Within PBEsol, Cu₂NiPt(010) surface in Cm (4.0 Å film) is found to have a surface energy of 2.2 J/m2.

Within LDA, Ni₃Fe₂(001) surface in Immm (19.0 Å film) (remark: doubtful: it includes the strain energy of another functional's geometry) is found to have a surface energy of 3.2 J/m2.

Within PET-OMat-S (machine-learned potential), ordered Hf₀.₁₂₅Zr₀.₁₂₅Ti₀.₇₅Si in Cmmm is found to have a highest zone-centre vibration of the computed cell of 370.2 cm⁻¹.

anatase HfO₂(100) surface (4.0 Å film) was studied in PBEsol, where its mean distance to the nearest neighbour equals 1.962 Å, its distance between the film's outermost nuclei equals 2.279 Å and its shortest distance between two atoms equals 1.914 Å.

Within PBE+D3(BJ), a 2D sheet of MoZrS₄ in Pmmn (2 layers) is found to have a work function of 6.2 eV.

Within LDA, CaSiGe in R3m is found to have an elastic constant C13 of 28.22 GPa, an elastic constant C33 of 139.0 GPa, an elastic constant C44 of 48.32 GPa, a Poisson's ratio (Hill average) of 0.201, a longitudinal speed of sound in a polycrystal of 6.029 km/s and a transverse speed of sound in a polycrystal of 3.688 km/s.

A sheet of PbSnO2 in P4/nmm (2 layers) was studied in revPBE+D3(BJ), where its cleavage energy equals 0.7 J/m2.

ordered Mg₀.₂Zn₀.₈Te(112̄0) surface in R3m (4.3 Å film) was studied in r2SCAN, where its computed band gap equals 2.5 eV.

Sn₂CoMnLa₂ in P4̄m2 was studied in PBE, where its computed band gap equals 0.0 eV.

Al₂In₂AuCo in R3̄m was studied in PBE, where its volume equals 20 Å³/atom.

D023 Al₃Zr(100) surface in I4/mmm (8.0 Å film) was studied in PBEsol, where its mean distance to the nearest neighbour equals 2.815 Å, its distance between the film's outermost nuclei equals 6.272 Å and its shortest distance between two atoms equals 2.777 Å.

GeSi3 in Pm was studied in rVV10, where its computed widest gap near the Fermi level equals 0.542 eV and its computed gap between filled and empty levels equals 0.542 eV.

Bismuth incorporated on the germanium sublattice (BiGe) in ordered Si₀.₅Ge₀.₂₅Sn₀.₂₅ in P4̄m2 (under +2.4% of biaxial strain in the (001) plane, 1 in 8) was studied in PBE, where its computed gap between filled and empty levels equals 0.000 eV.

Within PBE+D3, BiSbI₆ in R3 is found to have a computed band gap of 2.1 eV.

Within SCAN, a neutral oxygen monovacancy (VO) (next to 2 Ti and 1 W) in Ti₂WNbO₈ in Cmmm (24-atom cell, from the pure elements) (remark: doubtful: it includes the strain energy of another functional's geometry) is found to have a defect formation energy of 6.1 eV.

Within MACE-MPA-0 (machine-learned potential), a neutral Ta vacancy in WTaS4 in P-6m2 (24-atom cell, from the pure elements) (remark: doubtful: it includes the strain energy of another functional's geometry) is found to have a defect formation energy of 5.4 eV.

Within PBEsol, B2 CsI(110) surface (12.7 Å film) is found to have a computed band gap of 3.5 eV. Experiment gives bulk CsI (Pm-3m) a band gap of 6.4 eV (host lattice of activated phosphor).

Antimony incorporated on the tin sublattice (SbSn) in a sheet of MoSnHfS₆ (1 in 4) was studied in r2SCAN (remark: doubtful: the moment doesn't fit the electron count, so bands are partly filled on this k-mesh), where its net spin moment of the cell equals 2.233 μB and its largest spin moment on one atom equals 1.533 μB.

Within PBEsol, a neutral titanium monovacancy (VTi) in ordered TiSi₀.₅Ge₀.₅O₄ in Immm (36-atom cell, from the pure elements) is found to have a defect formation energy of 14.1 eV.

GaHf(112̄0) surface in P6̄m2 (10.9 Å film) was studied in LDA, where its density of states within about 0.2 eV of the Fermi level equals 0.836 states/eV per atom.

Within PBE, a neutral silicon monovacancy (VSi) (site 2 of 4) in ordered Si₀.₅Ge₀.₅ in Pm (32-atom cell) is found to have a mean outward shift of the defect site's first shell of neighbours of -0.277 Å and a largest shift of a host atom of 0.388 Å.

Within PBEsol, orthorhombic BaF₂ in Pnma is found to have a static permittivity of 12. Measurements on BaF2 (Fm-3m) find a static permittivity of 7.32.

The (110) surface of CoPtAuCu in Pmm2 (6.7 Å film) was studied in PBEsol, where its computed band gap equals 0.0 eV.

Within rev-vdW-DF2, a 2D sheet of GeIn₂Te₄ in R3̄m (1 layer) is found to have a density of states within about 0.2 eV of the Fermi level of 0.261 states/eV per atom.

InYTeSe(112̄0) surface in R3m (6.3 Å film) was studied in PBEsol, where its computed smallest direct gap equals 1.278 eV.

NaLiTa2O6 in R3 was studied in rSCAN, where its mean electron mass equals 0.91 m_e.

Within PBE, PdBa₂O₃ in Immm (remark: doubtful) is found to have a density of states within about 0.2 eV of the Fermi level of 0.145 states/eV per atom.

Within LDA, Co substituting for Cu (site 1 of 2) in Cu2ZnGeTe4 in I-4 (under +0.8% of biaxial strain in the (001) plane, 25% Co) (remark: doubtful: the moment doesn't fit the electron count, so bands are partly filled on this k-mesh) is found to have a net spin moment of the cell of 1.545 μB and a largest spin moment on one atom of 1.213 μB.

Within PBEsol, Al₄Ni in I4/m is found to have a lattice constant a of 6.109 Å, a lattice constant c of 3.841 Å, a density of 3.861 g/cm³, a mean distance to the nearest neighbour of 2.672 Å and a shortest distance between two atoms of 2.662 Å.

Within PBE, MgSi₂ in R3̄m is found to have a volume of 20 Å³/atom.

Within PBE, the (001) surface of LaNiSi2 in Cmcm (8.2 Å film) is found to have a mean distance to the nearest neighbour of 2.530 Å, a distance between the film's outermost nuclei of 6.322 Å and a shortest distance between two atoms of 2.283 Å.

A 2D sheet of NiO₈ICl in R3 (2 layers) was studied in r²SCAN+rVV10 (remark: doubtful), where its electron affinity equals 6.8 eV.